DFT results

| Compound | Space group | Method | Remark | Formation energy per atom [eV/atom] |
|---|---|---|---|---|
| GaLiSeS | I2$_1$2$_1$2$_1$ | AM05 | doubtful: it includes the strain energy of another functional's geometry | -0.93 |